With r2SCAN meta-GGA, we obtain for cleavage through a sheet of Si on N sites in the (10-10) plane of AlN (space group P63mc) (wurtzite structure, 1.62 Si per nm² or 1 per 4 primitive cells of the plane, neutral cell, cut between atomic planes 1.79 Å apart, with Al and N outermost on both sides) (remark: not checked against measurements; may depend on the slab's thickness) an E_seg per Si atom (bulk → relaxed cleavage surface, negative values weaken cohesion) of -5.11 eV, a relative change in relaxed work of separation with respect to the pure crystal of -27.4 % and an ideal work of separation to form two relaxed surfaces of 3.52 J/m².